Computed values

Calculations on V2O5 (vanadium oxide) (#11) with r2SCAN+D4 yield a net spin moment of 0.00 μ_B/atom. Calculations on Zr5TiMo12O47Se (#8) with r2SCAN+rVV10 yield a net spin moment of 0.00 μ_B/atom. Calculations on SnSe (R3m) with r2SCAN+rVV10 yield a net spin moment of 0.00 μ_B/atom. With r2SCAN, we obtain for the Ni-Pd-Al compound NiPdAl3 (#156) a net spin moment of 0.00 μ_B/atom. Calculations on La5RuS4 (lanthanum ruthenium sulfide) (#87) with r2SCAN yield a net spin moment of 0.00 μ_B/atom. With r2SCAN, we obtain for Mg3MoN4 (magnesium molybdenum nitride) (#31) a net spin moment of 0.00 μ_B/atom. Calculations on CsRbBeSiTe4 (#5) with r2SCAN+rVV10 yield a net spin moment of 0.00 μ_B/atom. Calculations on K15N16O16ClF32 (#8) with r2SCANh yield a net spin moment of 0.00 μ_B/atom. With r2SCAN, we obtain for Cd2ZnBeTe4 (I-4) a net spin moment of 0.00 μ_B/atom. With r2SCAN, we obtain for the Ba-Sc-Ru compound BaSc5Ru4 (#129) (remark: the magnetic order is undecided) a net spin moment of 0.02 μ_B/atom. Calculations on SmMgSi (samarium magnesium silicide) (#189) with r2SCAN (remark: 4f moments left out) yield a net spin moment of 0.29 μ_B/atom. With r2SCAN+U, we obtain for ZnMn3Al8O16 (zinc manganese aluminum oxide) (#115) (remark: the magnetic order is undecided) a net spin moment of 0.18 μ_B/atom. Calculations on Hf6SbN2 (#20) with r2SCAN yield a net spin moment of 0.00 μ_B/atom. Calculations on BaPbHf2O6 (barium lead hafnium oxide) (#146) with r2SCAN yield a net spin moment of 0.00 μ_B/atom. Calculations on KHf2Ta3N6 (P-6m2) with r2SCAN yield a net spin moment of 0.00 μ_B/atom. Calculations on Mg2TaB4 (magnesium tantalum boride) (#166) with r2SCAN yield a net spin moment of 0.00 μ_B/atom. Calculations on Ca2AgSb (calcium silver antimonide) (#225) with r2SCAN+rVV10 yield a net spin moment of 0.00 μ_B/atom. Calculations on the Pd-Pt-Au compound Pd3Pt5Au4 (#2) with PBEsol yield a net spin moment of 0.00 μ_B/atom. Calculations on BiScO4 (bismuth scandium oxide) (#65) with r2SCAN+rVV10 yield a net spin moment of 0.00 μ_B/atom. Calculations on Ba12Ga3AlTe2O24 (#6) with r2SCAN+rVV10 yield a net spin moment of 0.00 μ_B/atom. With r2SCAN+D4, we obtain for Nd7O8Te2 (I4mm) (remark: 4f moments left out; the magnetic order is undecided) a net spin moment of 0.04 μ_B/atom. With HSE06+D3, we obtain for MgAl2Te2Se2 (#166) a net spin moment of 0.00 μ_B/atom. With r2SCAN, we obtain for Cs2ZrTi3O9 (cesium zirconium titanium oxide) (#176) a net spin moment of 0.00 μ_B/atom. Calculations on Bi3NbMoO8Cl4 (#11) with r2SCAN+rVV10 yield a net spin moment of 0.00 μ_B/atom. Calculations on the Hf-Cu-Al compound Hf2CuAl3 (#194) with r2SCAN yield a net spin moment of 0.20 μ_B/atom. With r2SCAN+rVV10, we obtain for SrMnGe (strontium manganese germanide) (#129) a net spin moment of 1.39 μ_B/atom. With PBEsol, we obtain for the W-Ru-Os compound W2Ru3Os3 (#164) a net spin moment of 0.00 μ_B/atom. Calculations on the Sc-Pd-Sn compound ScPd5Sn (#123) with r2SCAN yield a net spin moment of 0.00 μ_B/atom. Calculations on ScTe3 (scandium telluride) (#11) with r2SCAN+D4 yield a net spin moment of 0.00 μ_B/atom. Calculations on the Fe-Ni-Pt compound FeNi3Pt2 (#65) with r2SCAN yield a net spin moment of 1.06 μ_B/atom. Calculations on LaTe3 (lanthanum telluride) (#63) with r2SCAN+rVV10 yield a net spin moment of 0.00 μ_B/atom. Calculations on Na6Ca4(O2)(SO4)6 (#143) with r2SCAN yield a net spin moment of 0.00 μ_B/atom.